DFT results

Ni3Al4(001) surface [No. 12], 6.2 Å film; DFT (r2SCAN) (remark: doubtful: it includes the strain energy of another functional's geometry); γ_surf: 2.35 J m⁻²
r-BN [R3m], sheet, 3 layers; DFT (LDA) (remark: doubtful); valence band maximum below the vacuum level: 6.28 eV
Cd3SeTe2(100) surface [No. 119], 6.8 Å film; AM05; CBM depth below vacuum: 3.58 eV
GaAl3As3Sb(010) surface [No. 8], 8.1 Å film; PBE+D3(BJ) (remark: doubtful: it includes the strain energy of another functional's geometry); γ_surf: 0.87 J m⁻²
Ni2InBi [Pmn21], (100) surface, 8.0 Å film; DFT (r2SCAN); work function φ: 4.24 eV
Cd3Zn3S4Se2 [No. 156], Bi_{Cd} center (site 2 of 3), 1 in 9; DFT (PBE) (remark: doubtful: the moment doesn't fit the electron count, so bands are partly filled on this k-mesh); theoretical largest energy gap near the Fermi level: 1.291 eV; theoretical highest occupied to lowest unoccupied eigenvalue gap: 0.000 eV
Mg4CdO5 [Immm]; DFT (LDA); CBM effective mass: 0.34 m_0
Cd2AsCl [No. 156], under -1.2% of biaxial strain in the (0001) plane (on the ordered crystal's own axes); hybrid DFT (HSE06) (remark: doubtful: the step to a band edge, which was taken from another method's bands, may not hold here); theoretical highest occupied to lowest unoccupied eigenvalue gap: 0.000 eV